Task: estimate the LC-ωPBE result for C$_{14}$H$_{12}$CoN$_2$O$_{10}$ in P$\bar{1}$.
Answer: net moment 0.08 μB/atom

Q: What does PBEsol give for Cu2 Ni2 O6 Te1 in C2/m?
A: The net moment is 0.35 μB/atom.

Q: What does r2SCAN give for Co1 Pt1 Rh1 V1 in Pmmm (remark: doubtful)?
A: The net moment is 0.19 μB/atom.

Q: What does LDA give for Bi1 O6 Sc2 Ti1 in R3?
A: The net moment is 0.08 μB/atom.

Q: What does LDA+SOC give for C8H20AsLiO4 in C2/c (at 3 GPa)?
A: The net moment is 0.06 μB/atom.

Task: estimate the r2SCAN result for CrAg3 in Pm-3m.
Answer: net moment 1.16 μB/atom

Task: estimate the SOGGA11 result for Ge2 Mn1 Se1 Te2 in I4/mmm (remark: not the ground state).
Answer: net moment 0.83 μB/atom

Task: estimate the r2SCAN result for Ga3 Gd1 Pd2 in P6/mmm.
Answer: net moment 1.19 μB/atom